{"compound": "a-Sb20In18Te62", "method": "r²SCAN", "remark": "a learned potential made the glass", "zero-frequency dielectric constant": 29.9}
{"compound": "amorphous La50Pb50 oxide", "method": "r²SCAN+rVV10", "remark": "a learned potential made the glass", "mass density ρm [g cm⁻³]": 7.102, "Young modulus [GPa]": 43.9, "cation coordination number (mean)": 4.80, "mean nearest-neighbour bond distance [angstrom]": 2.385, "formation energy relative to the pure elements [eV/atom]": -2.52}
{"compound": "a-Ge20Te74Se6", "method": "r²SCAN with HSE06's shift", "remark": "a learned potential made the glass; this method failed a lab check: Tauc gap, between like materials", "theoretical optical band gap Eg from the Tauc plot [eV]": 0.738}
{"compound": "amorphous As25Te38Se37", "method": "r²SCAN+rVV10", "remark": "a learned potential made the glass", "mass density ρm [g cm⁻³]": 5.013, "Young modulus [GPa]": 16.5, "average coordination number Z": 2.31, "mean nearest-neighbour bond distance [angstrom]": 2.569, "formation energy relative to the pure elements [eV/atom]": 0.0430}
{"compound": "amorphous 70.5ZnO-25.9SnO2-3.6Al2O3 (mol%)", "method": "r²SCAN with HSE06's shift", "remark": "a learned potential made the glass", "n(633 nm)": 2.033}
{"compound": "a-Si91C9 (density 2.246 g/cm³)", "method": "r²SCAN", "remark": "a learned potential made the glass", "zero-frequency dielectric constant": 16.5}
{"compound": "a-Si0.74Y0.15Ca0.11O0.761N0.703", "method": "r²SCAN+rVV10", "remark": "a learned potential made the glass", "mass density ρm [g cm⁻³]": 3.218, "Young modulus [GPa]": 133, "cation coordination number (mean)": 4.55, "mean nearest-neighbour bond distance [angstrom]": 1.947, "formation energy relative to the pure elements [eV/atom]": -2.20}
{"compound": "amorphous 58.2TiO2-21.3Al2O3-20.6Ta2O5 (mol%)", "method": "r²SCAN with HSE06's shift", "remark": "a learned potential made the glass", "theoretical optical band gap Eg from the Tauc plot [eV]": 4.24, "n(633 nm)": 2.114}
{"compound": "amorphous Si86Y14 oxynitride with 6% N", "method": "r²SCAN with HSE06's shift", "remark": "a learned potential made the glass", "theoretical optical band gap Eg from the Tauc plot [eV]": 6.07, "n(633 nm)": 1.572}
{"compound": "a-As10Ge9In8Te73", "method": "r²SCAN with HSE06's shift", "remark": "a learned potential made the glass; this method failed a lab check: Tauc gap, between like materials", "theoretical optical band gap Eg from the Tauc plot [eV]": 0.724}
{"compound": "a-As30Ge11Te43S16", "method": "r²SCAN+rVV10", "remark": "a learned potential made the glass", "mass density ρm [g cm⁻³]": 4.806, "Young modulus [GPa]": 18.9, "average coordination number Z": 2.55, "mean nearest-neighbour bond distance [angstrom]": 2.542, "formation energy relative to the pure elements [eV/atom]": 0.0206}
{"compound": "amorphous In52Zn25Sn13Mg10 oxide", "method": "r²SCAN+rVV10", "remark": "a learned potential made the glass", "mass density ρm [g cm⁻³]": 6.327, "Young modulus [GPa]": 114, "cation coordination number (mean)": 5.25, "mean nearest-neighbour bond distance [angstrom]": 2.102, "formation energy relative to the pure elements [eV/atom]": -1.82}
{"compound": "amorphous As39Sb16Ge8Te37", "method": "r²SCAN", "remark": "a learned potential made the glass", "zero-frequency dielectric constant": 38.1}
{"compound": "a-As10Se61Te29", "method": "r²SCAN with HSE06's shift", "remark": "a learned potential made the glass", "n(1550 nm)": 3.691}
{"compound": "a-As36Sb33Te31", "method": "r²SCAN+rVV10", "remark": "a learned potential made the glass", "mass density ρm [g cm⁻³]": 5.703, "Young modulus [GPa]": 27.5, "average coordination number Z": 2.82, "mean nearest-neighbour bond distance [angstrom]": 2.737, "formation energy relative to the pure elements [eV/atom]": 0.0738}
{"compound": "amorphous 84.4ZnO-15.6In2O3 (mol%)", "method": "r²SCAN with HSE06's shift", "remark": "a learned potential made the glass", "n(633 nm)": 2.146}
{"compound": "amorphous 70.9La2O3-29.1HfO2 (mol%)", "method": "r²SCAN", "remark": "a learned potential made the glass", "zero-frequency dielectric constant": 26.5}
{"compound": "a-Ga27As7Se66", "method": "r²SCAN+rVV10", "remark": "a learned potential made the glass", "mass density ρm [g cm⁻³]": 4.537, "Young modulus [GPa]": 24.3, "average coordination number Z": 2.87, "mean nearest-neighbour bond distance [angstrom]": 2.427, "formation energy relative to the pure elements [eV/atom]": -0.381}
{"compound": "amorphous 51GeO2-49TiO2 (mol%)", "method": "r²SCAN", "remark": "a learned potential made the glass", "zero-frequency dielectric constant": 11.1}
{"compound": "amorphous 55.6B2O3-15.4Al2O3-29.1ZrO2 (mol%)", "method": "r²SCAN with HSE06's shift", "remark": "a learned potential made the glass", "theoretical optical band gap Eg from the Tauc plot [eV]": 5.86, "n(633 nm)": 1.668}
{"compound": "amorphous 52TiO2-25BaO-15ZrO2-8SiO2 (mol%)", "method": "r²SCAN with HSE06's shift", "remark": "a learned potential made the glass", "theoretical optical band gap Eg from the Tauc plot [eV]": 4.48, "n(633 nm)": 2.061}
{"compound": "a-As24S63.1Se12.9", "method": "HSE06", "remark": "a learned potential made the glass", "theoretical energy gap excluding band tails [eV]": 2.78}
{"compound": "amorphous 21.2Al2O3-38.5TiO2-33.3HfO2-7.1Ta2O5 (mol%)", "method": "r²SCAN+rVV10", "remark": "a learned potential made the glass", "mass density ρm [g cm⁻³]": 5.910, "Young modulus [GPa]": 135, "cation coordination number (mean)": 5.54, "mean nearest-neighbour bond distance [angstrom]": 1.958, "formation energy relative to the pure elements [eV/atom]": -3.34}
{"compound": "amorphous 86ZrO2·14HfO2", "method": "r²SCAN+rVV10", "remark": "a learned potential made the glass", "mass density ρm [g cm⁻³]": 6.056, "Young modulus [GPa]": 142, "cation coordination number (mean)": 6.53, "mean nearest-neighbour bond distance [angstrom]": 2.129, "formation energy relative to the pure elements [eV/atom]": -3.67}
{"compound": "a-Zr0.64Hf0.36O1.769N0.154", "method": "r²SCAN", "remark": "a learned potential made the glass", "zero-frequency dielectric constant": 22.1}
{"compound": "amorphous 56.1SiO2-27.3Ta2O5-16.5La2O3 (mol%)", "method": "r²SCAN with HSE06's shift", "remark": "a learned potential made the glass", "theoretical optical band gap Eg from the Tauc plot [eV]": 5.17, "n(633 nm)": 1.842}
{"compound": "a-Sb47Te53", "method": "r²SCAN with HSE06's shift", "remark": "a learned potential made the glass; this method failed a lab check: Tauc gap, between like materials", "theoretical optical band gap Eg from the Tauc plot [eV]": 0.561}
{"compound": "amorphous 70.5ZrO2-13.6Ta2O5-15.9HfO2 (mol%)", "method": "r²SCAN", "remark": "a learned potential made the glass", "zero-frequency dielectric constant": 22.7}
{"compound": "amorphous Zn55In24Ga21 oxide", "method": "r²SCAN", "remark": "a learned potential made the glass", "zero-frequency dielectric constant": 12.6}
{"compound": "amorphous 87SiO2-13La2O3 (mol%)", "method": "r²SCAN with HSE06's shift", "remark": "a learned potential made the glass", "n(633 nm)": 1.627}
{"compound": "a-Zr0.35Hf0.34Lu0.31O0.756N0.726", "method": "r²SCAN+rVV10", "remark": "a learned potential made the glass", "mass density ρm [g cm⁻³]": 8.403, "Young modulus [GPa]": 149, "cation coordination number (mean)": 5.76, "mean nearest-neighbour bond distance [angstrom]": 2.185, "formation energy relative to the pure elements [eV/atom]": -2.71}
{"compound": "a-Sb33Ge31S36", "method": "r²SCAN with HSE06's shift", "remark": "a learned potential made the glass; this method failed a lab check: Tauc gap, between like materials", "theoretical optical band gap Eg from the Tauc plot [eV]": 0.573}